| Compound | Space group | Functional | Result |
|---|---|---|---|
| cubic Ra₂YOsO₆ (radium yttrium osmium oxide) | Fm3̄m, #225 | DFT (r2SCAN) | mean atomic volume 15.1 A^3/atom |
| YPd6Sn4 | P-6m2 | DFT (r2SCAN) | enthalpy of formation -0.63 eV/atom |
| monoclinic Ca₂PaScP₄ (calcium protactinium scandium phosphide) | P2/m, #10 | DFT (r2SCAN) | electron effective mass at 3° from [101] 0.28 m_0; effective electron mass in the b direction 0.33 m_0; electron effective mass at 4° from [101̄] 1.6 m_0 |
| tetragonal YCoNiGe₂ (yttrium cobalt nickel germanide) | I4̄m2, #119 | DFT (r2SCAN) | real dielectric function ε1(633 nm) -0.98; imaginary part of the relative permittivity at 633 nm 12 |